DFT results

Crystal  Space group  Case  Functional  Result
MgAs2O6  P-31m  -  MACE-MPA-0 (machine-learned potential)  elastic modulus C44 49.35 GPa; Poisson's ratio from the Hill-averaged bulk and shear moduli 0.261; polycrystalline longitudinal elastic wave velocity vl 6.952 km/s; speed of sound (shear waves, polycrystal) 3.957 km/s; Debye temperature from elastic constants 597.5 K
CsGeO6I  P312  -  DFT-PBEsol  elastic modulus C44 13.09 GPa; Poisson's ratio from the Hill-averaged bulk and shear moduli 0.299; polycrystalline longitudinal elastic wave velocity vl 4.455 km/s; speed of sound (shear waves, polycrystal) 2.387 km/s; Debye temperature from elastic constants 310.1 K
ZrPtIn  P-62m  -  MACE-MPA-0 (machine-learned potential)  elastic modulus C44 55.94 GPa; Poisson's ratio from the Hill-averaged bulk and shear moduli 0.341; polycrystalline longitudinal elastic wave velocity vl 4.137 km/s; speed of sound (shear waves, polycrystal) 2.034 km/s; Debye temperature from elastic constants 250.8 K
Rh2Mg2Sn  P-3m1  -  hybrid DFT (HSE06)  elastic modulus C44 35.41 GPa; Poisson's ratio from the Hill-averaged bulk and shear moduli 0.320; polycrystalline longitudinal elastic wave velocity vl 4.905 km/s; speed of sound (shear waves, polycrystal) 2.523 km/s; Debye temperature from elastic constants 319.6 K
Ba2Zn7Al  P-4m2  -  PET-OMat-S (machine-learned potential)  elastic modulus C44 21.68 GPa; Poisson's ratio from the Hill-averaged bulk and shear moduli 0.333; polycrystalline longitudinal elastic wave velocity vl 3.241 km/s; speed of sound (shear waves, polycrystal) 1.623 km/s; Debye temperature from elastic constants 191.1 K
Heusler TiCu2Al  -  -  SOGGA  elastic modulus C44 114.8 GPa; Poisson's ratio from the Hill-averaged bulk and shear moduli 0.306; polycrystalline longitudinal elastic wave velocity vl 6.158 km/s; speed of sound (shear waves, polycrystal) 3.256 km/s; Debye temperature from elastic constants 459.1 K
UPtGa  P-62m  -  SevenNet-l3i5 (machine-learned potential)  elastic modulus C44 33.15 GPa; Poisson's ratio from the Hill-averaged bulk and shear moduli 0.383; polycrystalline longitudinal elastic wave velocity vl 3.411 km/s; speed of sound (shear waves, polycrystal) 1.483 km/s; Debye temperature from elastic constants 184.8 K
GdZn2Ge2  I4/mmm  -  PET-OMat-S (machine-learned potential)  elastic modulus C44 0.30 GPa; Poisson's ratio from the Hill-averaged bulk and shear moduli 0.415
CaSr3Pd  I4mm  on the lattice of BaSr3Pd  PET-MAD-S 1.6 (machine-learned potential)  elastic modulus C44 8.21 GPa; Poisson's ratio from the Hill-averaged bulk and shear moduli 0.279; polycrystalline longitudinal elastic wave velocity vl 3.179 km/s; speed of sound (shear waves, polycrystal) 1.761 km/s; Debye temperature from elastic constants 161.8 K
Pt6In8Si  R-3  -  PET-MAD-S 1.6 (machine-learned potential)  elastic modulus C44 47.20 GPa; Poisson's ratio from the Hill-averaged bulk and shear moduli 0.340; polycrystalline longitudinal elastic wave velocity vl 3.732 km/s; speed of sound (shear waves, polycrystal) 1.836 km/s; Debye temperature from elastic constants 227.9 K
Mg6AgGa2  P-62m  on the lattice of Mg6CuGa2  SevenNet-l3i5 (machine-learned potential)  elastic modulus C44 16.21 GPa; Poisson's ratio from the Hill-averaged bulk and shear moduli 0.379; polycrystalline longitudinal elastic wave velocity vl 4.405 km/s; speed of sound (shear waves, polycrystal) 1.947 km/s; Debye temperature from elastic constants 243.0 K
NiAg3  P63/mmc  -  EAM (force field)  elastic modulus C44 27.09 GPa; Poisson's ratio from the Hill-averaged bulk and shear moduli 0.360; polycrystalline longitudinal elastic wave velocity vl 4.011 km/s; speed of sound (shear waves, polycrystal) 1.876 km/s; Debye temperature from elastic constants 249.9 K